At the hybrid DFT (HSE06) level, inverse Heusler Fe2CoGa shows a total magnetic moment per atom of 1.90 Bohr magnetons per atom. In experiments on Fe2CoGa (L2_1, Fm-3m), the saturation moment per atom is 1.27 μB.